compound  case  theory  remark  quadrupole coupling C_Q of ¹⁷O [MHz]
InGaZnO4 with an amorphous structure  O atom (bonded to 2 In and 2 Ga; 3.12 Å from the defect) at an O vacancy holding one H (charge -1; as H on metal; the missing O was bonded to 2 In, 1 Ga and 1 Zn; nearest metals In at 2.1 Å, Ga at 2.1 Å, Zn at 2.2 Å, In at 2.3 Å and Zn at 3.3 Å)  HSE06 on r2SCAN geometries  such values missed their lab check; a learned potential made the glass; it may ionize in a larger cell; metals trap two of the electrons, and in HSE06 such forms are almost never as stable as charge +1  -3.01